DFT results

Compound  Space group  Functional  Result  observed
As1 Si1 Zr1  Pnma  r²SCAN  Drude plasma frequency 3.41 eV; root mean square (RMS) electron velocity on the Fermi surface 4.26 ×10⁵ m/s; resistivity–mean free path product (ρλ) 19.0 ×10⁻¹⁶ Ω m²; lowest Drude plasma frequency 2.44 eV; largest intraband plasma frequency 4.02 eV; best-axis ρλ 12.6 ×10⁻¹⁶ Ω m²  -
Al9 Ga2 Zn1  P4/mmm  r²SCAN  Drude plasma frequency 10.89 eV; root mean square (RMS) electron velocity on the Fermi surface 14.4 ×10⁵ m/s; resistivity–mean free path product (ρλ) 6.28 ×10⁻¹⁶ Ω m²; lowest Drude plasma frequency 10.60 eV; largest intraband plasma frequency 11.04 eV; best-axis ρλ 6.08 ×10⁻¹⁶ Ω m²  -
Ge2 La2 Mg1  P4/mbm  r²SCAN  Drude plasma frequency 2.26 eV; root mean square (RMS) electron velocity on the Fermi surface 3.90 ×10⁵ m/s; resistivity–mean free path product (ρλ) 38.5 ×10⁻¹⁶ Ω m²; lowest Drude plasma frequency 2.14 eV; largest intraband plasma frequency 2.48 eV; best-axis ρλ 33.5 ×10⁻¹⁶ Ω m²  -
D022 TaNi3  I4/mmm  r²SCAN  Drude plasma frequency 4.34 eV; root mean square (RMS) electron velocity on the Fermi surface 4.87 ×10⁵ m/s; resistivity–mean free path product (ρλ) 13.4 ×10⁻¹⁶ Ω m²; lowest Drude plasma frequency 4.04 eV; largest intraband plasma frequency 4.49 eV; best-axis ρλ 12.8 ×10⁻¹⁶ Ω m²  -
Zn  C2/m  r²SCAN  Drude plasma frequency 8.60 eV; root mean square (RMS) electron velocity on the Fermi surface 14.7 ×10⁵ m/s; resistivity–mean free path product (ρλ) 10.3 ×10⁻¹⁶ Ω m²; lowest Drude plasma frequency 8.11 eV; largest intraband plasma frequency 9.45 eV; best-axis ρλ 8.95 ×10⁻¹⁶ Ω m²  Zn (P63/mmc): plasma energy 10 eV
Sc5NbZn4  P4/mmm  r²SCAN  Drude plasma frequency 3.75 eV; root mean square (RMS) electron velocity on the Fermi surface 3.55 ×10⁵ m/s; resistivity–mean free path product (ρλ) 13.5 ×10⁻¹⁶ Ω m²; lowest Drude plasma frequency 2.92 eV; largest intraband plasma frequency 4.10 eV; best-axis ρλ 11.5 ×10⁻¹⁶ Ω m²  -
CoRu2B2  P4/mbm  r²SCAN  Drude plasma frequency 2.81 eV; root mean square (RMS) electron velocity on the Fermi surface 2.34 ×10⁵ m/s; resistivity–mean free path product (ρλ) 16.0 ×10⁻¹⁶ Ω m²; lowest Drude plasma frequency 2.56 eV; largest intraband plasma frequency 3.24 eV; best-axis ρλ 12.4 ×10⁻¹⁶ Ω m²  -
LaNiSiH  P4/nmm  r²SCAN  Drude plasma frequency 4.22 eV; root mean square (RMS) electron velocity on the Fermi surface 4.45 ×10⁵ m/s; resistivity–mean free path product (ρλ) 13.1 ×10⁻¹⁶ Ω m²; lowest Drude plasma frequency 2.97 eV; largest intraband plasma frequency 4.72 eV; best-axis ρλ 10.5 ×10⁻¹⁶ Ω m²  -
Ba2 P3 Pd7 Sc1  I-4m2  r²SCAN  Drude plasma frequency 3.32 eV; root mean square (RMS) electron velocity on the Fermi surface 4.78 ×10⁵ m/s; resistivity–mean free path product (ρλ) 22.3 ×10⁻¹⁶ Ω m²; lowest Drude plasma frequency 1.45 eV; largest intraband plasma frequency 3.93 eV; best-axis ρλ 16.0 ×10⁻¹⁶ Ω m²  -
Au2GeTe3  Cmc21  r2SCAN+rVV10  Drude plasma frequency 0.32 eV; root mean square (RMS) electron velocity on the Fermi surface 2.14 ×10⁵ m/s; lowest Drude plasma frequency 0.25 eV; largest intraband plasma frequency 0.42 eV; best-axis ρλ 692 ×10⁻¹⁶ Ω m²  -
Ga2 Pd5 Yb1  I4/mmm  r²SCAN  Drude plasma frequency 3.62 eV; root mean square (RMS) electron velocity on the Fermi surface 2.58 ×10⁵ m/s; resistivity–mean free path product (ρλ) 15.9 ×10⁻¹⁶ Ω m²; lowest Drude plasma frequency 3.26 eV; largest intraband plasma frequency 3.79 eV; best-axis ρλ 15.2 ×10⁻¹⁶ Ω m²  -
Ga2 La2 Pd1  C2/m  r²SCAN  Drude plasma frequency 2.50 eV; root mean square (RMS) electron velocity on the Fermi surface 3.10 ×10⁵ m/s; resistivity–mean free path product (ρλ) 26.8 ×10⁻¹⁶ Ω m²; lowest Drude plasma frequency 1.70 eV; largest intraband plasma frequency 3.28 eV; best-axis ρλ 16.4 ×10⁻¹⁶ Ω m²  -
Pd2 Rh1 Y3  Cmmm  r²SCAN  Drude plasma frequency 5.39 eV; root mean square (RMS) electron velocity on the Fermi surface 6.77 ×10⁵ m/s; resistivity–mean free path product (ρλ) 11.8 ×10⁻¹⁶ Ω m²; lowest Drude plasma frequency 5.26 eV; largest intraband plasma frequency 5.56 eV; best-axis ρλ 11.3 ×10⁻¹⁶ Ω m²  -
C1 La2 Ni1 Pd1  P4/mmm  r²SCAN  Drude plasma frequency 3.71 eV; root mean square (RMS) electron velocity on the Fermi surface 4.98 ×10⁵ m/s; resistivity–mean free path product (ρλ) 18.5 ×10⁻¹⁶ Ω m²; lowest Drude plasma frequency 3.16 eV; largest intraband plasma frequency 4.63 eV; best-axis ρλ 11.7 ×10⁻¹⁶ Ω m²  -
La2 Rh3 Y2  I213  r²SCAN  Drude plasma frequency 2.38 eV; root mean square (RMS) electron velocity on the Fermi surface 3.08 ×10⁵ m/s; resistivity–mean free path product (ρλ) 28.0 ×10⁻¹⁶ Ω m²  -
Sb1 Sc4 Se2 Te1  P2/m  r²SCAN  Drude plasma frequency 3.36 eV; root mean square (RMS) electron velocity on the Fermi surface 4.38 ×10⁵ m/s; resistivity–mean free path product (ρλ) 20.2 ×10⁻¹⁶ Ω m²; lowest Drude plasma frequency 2.83 eV; largest intraband plasma frequency 3.63 eV; best-axis ρλ 17.6 ×10⁻¹⁶ Ω m²  -
Al1 Ba2 Np1 S6  Fm-3m  r²SCAN  Drude plasma frequency 1.39 eV; root mean square (RMS) electron velocity on the Fermi surface 3.22 ×10⁵ m/s; resistivity–mean free path product (ρλ) 85.2 ×10⁻¹⁶ Ω m²; spin polarization P of the electric current 100 %  -
In3 Pt2 Ti2 Y1  Amm2  r²SCAN  Drude plasma frequency 3.16 eV; root mean square (RMS) electron velocity on the Fermi surface 4.50 ×10⁵ m/s; resistivity–mean free path product (ρλ) 23.7 ×10⁻¹⁶ Ω m²; lowest Drude plasma frequency 1.89 eV; largest intraband plasma frequency 4.78 eV; best-axis ρλ 11.3 ×10⁻¹⁶ Ω m²  -
Ge1 Ir1 Ni2  P4/mmm  r²SCAN  Drude plasma frequency 3.35 eV; root mean square (RMS) electron velocity on the Fermi surface 3.60 ×10⁵ m/s; resistivity–mean free path product (ρλ) 17.7 ×10⁻¹⁶ Ω m²; lowest Drude plasma frequency 3.12 eV; largest intraband plasma frequency 3.47 eV; best-axis ρλ 17.5 ×10⁻¹⁶ Ω m²  -
Sr3MgIn2  Cmmm  r²SCAN  Drude plasma frequency 4.68 eV; root mean square (RMS) electron velocity on the Fermi surface 6.71 ×10⁵ m/s; resistivity–mean free path product (ρλ) 15.6 ×10⁻¹⁶ Ω m²; lowest Drude plasma frequency 4.48 eV; largest intraband plasma frequency 4.86 eV; best-axis ρλ 14.8 ×10⁻¹⁶ Ω m²  -
ordered Au3In0.5Ga0.5  P4/mmm  r²SCAN  Drude plasma frequency 7.53 eV; root mean square (RMS) electron velocity on the Fermi surface 11.1 ×10⁵ m/s; resistivity–mean free path product (ρλ) 9.85 ×10⁻¹⁶ Ω m²; lowest Drude plasma frequency 7.46 eV; largest intraband plasma frequency 7.57 eV; best-axis ρλ 9.75 ×10⁻¹⁶ Ω m²  -
Co2 Si7 Zr3  P2/m  r²SCAN  Drude plasma frequency 2.90 eV; root mean square (RMS) electron velocity on the Fermi surface 3.77 ×10⁵ m/s; resistivity–mean free path product (ρλ) 24.6 ×10⁻¹⁶ Ω m²; lowest Drude plasma frequency 2.06 eV; largest intraband plasma frequency 3.29 eV; best-axis ρλ 19.6 ×10⁻¹⁶ Ω m²  -
Ag1 In1 Pd1 Zr1  F-43m  r²SCAN  Drude plasma frequency 3.92 eV; root mean square (RMS) electron velocity on the Fermi surface 5.52 ×10⁵ m/s; resistivity–mean free path product (ρλ) 18.0 ×10⁻¹⁶ Ω m²  -
Al1 Ca1 Sn1  P63/mmc  r²SCAN  Drude plasma frequency 1.82 eV; root mean square (RMS) electron velocity on the Fermi surface 5.49 ×10⁵ m/s; resistivity–mean free path product (ρλ) 85.4 ×10⁻¹⁶ Ω m²; lowest Drude plasma frequency 1.44 eV; largest intraband plasma frequency 1.98 eV; best-axis ρλ 70.9 ×10⁻¹⁶ Ω m²  -